Calculated properties

Task: estimate the the study of doping limits (r²SCAN, against HSE06's band edges) result for orthorhombic magnesium germanium nitride in #33.
Answer: n-type doping limit below the conduction band minimum 0.73 eV, p-type pinning level E_pin − E_VBM 1.15 eV and larger of the n-type and p-type doping limits 1.15 eV

Task: estimate the r²SCAN result for Cu2SiO4 in #141.
Answer: maximum local moment m_max 0.68 μB, volume magnetization μ0M 0.00 T and FM stabilisation energy against the most favourable competing order -11 meV per magnetic atom

Task: estimate the r²SCAN+rVV10 result for AgIn2AsS2 in I-4m2.
Answer: computed Eg (direct) 0.24 eV

Task: estimate the r²SCAN result for the (001) face of CaNi2P2 (calcium nickel phosphide) in #139 (spin-restricted).
Answer: E_surf 1.20 J/m^2

Q: What does r²SCAN+rVV10 give for ZnHfN2 in Pna21?
A: The density is 8.49 g/cc, the decomposition energy (negative if stable) is 83 meV/atom and the energy of cohesion is 5.65 eV per atom.

Task: estimate the r²SCAN result for the (100) face of CaIrSi2 (calcium iridium silicide) in #63.
Answer: vacuum work function 3.99 eV

Task: estimate the HSE06 result for Ga2SiSe in #122.
Answer: computed Eg (direct) 1.84 eV and computed band gap with SOC 1.67 eV

Q: What does r²SCAN give for the (110) face of Ti5Ir3 intermetallic in #123?
A: The vacuum work function is 4.16 eV.

Task: estimate the r²SCANh result for BaSr23Sn4O32 in Cmmm.
Answer: computed electronic band gap 3.57 eV

Q: What does r²SCAN give for L12 Pd3Ni?
A: The density is 11.20 g/cc, the decomposition energy (negative if stable) is 51 meV/atom, the energy of cohesion is 4.21 eV per atom and the DOS at the Fermi level is 1.29 per eV per atom.

Q: What does r²SCAN give for a neutral N vacancy in Ca4LiB3N6 in #229 (remark: unsure)?
A: The net moment change per monovacancy (ΔM_vac) is 0.00 μB.

Task: estimate the the study of adsorption in HSE06 (starting from r²SCAN+rVV10's structures) result for the (110) surface of In2SnTe in I-42d.
Answer: oxygen adsorption energy calculated with the HSE06 hybrid functional 0.68 eV, sulfur adsorption energy calculated with the HSE06 hybrid functional -0.17 eV and oxygen adsorption energy minus sulfur adsorption energy with the HSE06 hybrid functional 0.85 eV

Q: What does r²SCAN+rVV10 give for Ca2AuN (calcium gold nitride) in #63?
A: The E_f is -0.94 eV per atom.

Task: estimate the r²SCAN result for Ti15VO24 in P1 (remark: the magnetic order is undecided).
Answer: maximum local moment m_max 1.76 μB, volume magnetization μ0M 0.05 T and FM stabilisation energy against the most favourable competing order 2 meV per magnetic atom

Task: estimate the r²SCAN result for FeCoSi (iron cobalt silicide) in #164.
Answer: vF (rms) 6.64 10⁵ m/s, intraband plasma frequency for a-axis polarisation 5.13 eV, ωp,b 5.13 eV and intraband plasma frequency for c-axis polarisation 3.75 eV

Q: What does r²SCAN+rVV10 give for AlZr3N2 in P63/mmc?
A: The average volume per atom is 14.8 Å³ per atom.

Q: What does r²SCAN+rVV10, against HSE06's band edges give for an interstitial P atom in As2Te2S in #166 (remark: relaxed again to a volume 8% larger than its try's)?
A: The EC − ED is 0.48 eV, the acceptor CTL w.r.t. VBM is 0.53 eV and the deepest defect level measured from the nearest band edge is 0.48 eV.

Q: What does HSE06 give for La2Y3Ru2 intermetallic in #15?
A: The average volume per atom is 27.7 Å³ per atom.

Q: What does r²SCAN give for CrPd6Te2 (chromium palladium telluride) in #119?
A: The shear modulus is 21 GPa and the Young's modulus (Y) is 58 GPa.

Task: estimate the r²SCAN+rVV10 result for the (100) face of magnesium aluminate spinel in #227 (remark: a learned potential puts a cut that couldn't be used 0.15 J/m² lower).
Answer: electron affinity χ from a semilocal functional 0.64 eV and semilocal ionisation potential IP = E_vac − EV 6.85 eV

Q: What does r²SCAN give for TiRh2Sn2 in Pmmn?
A: The density is 8.87 g/cc, the decomposition energy (negative if stable) is 21 meV/atom, the energy of cohesion is 5.05 eV per atom and the DOS at the Fermi level is 0.39 per eV per atom.

Task: estimate the r²SCAN result for tricopper silicide in #194 (remark: +0.74 eV on another face).
Answer: r²SCAN adsorption energy difference ΔE_H − ΔE_CO 0.37 eV

Q: What does r²SCAN give for the (10-1) surface of Ba2GaSnN in P21/m?
A: The vacuum work function is 3.06 eV.

Q: What does r²SCAN give for WC-type ZrSe?
A: The average volume per atom is 20.1 Å³ per atom.

Q: What does r²SCAN+rVV10 give for the (100) face of SrB4 (strontium boride) in #127?
A: The E_surf is 1.98 J/m^2.

Q: What does HSE06 give for Ba4TiN4 (barium titanium nitride) in #2?
A: The computed electronic band gap is 1.67 eV.

Task: estimate the r²SCAN result for Al31V64C32Sb in #187.
Answer: total magnetic moment per atom 0.00 μB/atom

Task: estimate the LDA result for the (100) face of CaY5 intermetallic in #8.
Answer: E_surf 0.97 J/m^2

Task: estimate the RPBE result for the (210) face of B27 titanium monosilicide.
Answer: DFT-RPBE adsorption energy Ead of molecularly adsorbed H2 -0.17 eV

Task: estimate the r²SCAN+rVV10 result for BaTe2S in P-421m.
Answer: E_f -1.03 eV per atom

Task: estimate the RPBE result for the (10-10) surface of NaRh6B4 in P6/mmm.
Answer: C adsorption energy (RPBE) 2.14 eV

Q: What does r²SCAN+rVV10 give for antimony telluride in #164 (spin-restricted)?
A: The density is 6.23 g/cc and the energy of cohesion is 2.75 eV per atom.
As measured, Sb2Te3 (R-3m) has a density of 6.49 g/cm³ and a cohesive energy of 2.53 eV per atom (heats of formation).